Simulation summary

Pt₄SSe₅Te₂ (No. 156); hybrid DFT (HSE06); DOS near EF (about ±0.4 eV) 0.220 states/eV per atom
RhAl6Ge2 (P-62m), (10-10) surface, 11.6 Å film; MS-B86bl; DOS near EF (about ±0.2 eV) 0.320 states/eV per atom
ordered Zr₀.₂₅Ti₀.₇₅Au (No. 99), Hf(Zr) center, 1/4 substitution; r²SCAN+SOC; DOS near EF (about ±0.4 eV) 0.547 states/eV per atom
ordered PtGe₀.₅Si₀.₅ (No. 11), neutral Nᵢ center, 32 atoms per supercell; DFT (r2SCAN); DOS near EF (about ±0.4 eV) 0.239 states/eV per atom
cubic tungstia, Cu(W) center, 1/8 substitution; DFT (PBEsol) (remark: doubtful: the moment doesn't fit the electron count, so bands are partly filled on this k-mesh); calculated E_gap (HOMO-LUMO) 0.000 eV
MgYPt₂, (110)-oriented slab, around 7 angstroms thick, outermost magnesium swapped out for cadmium; DFT (r2SCAN); work function Φ 3.89 eV
Ge₆SSeTe₄ (No. 156); r²SCAN+rVV10; a-axis lattice constant 4.067 Å; unit-cell parameter c 21.29 Å
VPtSe₄ (No. 12); r²SCAN+D3(BJ); maximum site-projected spin moment 1.292 μB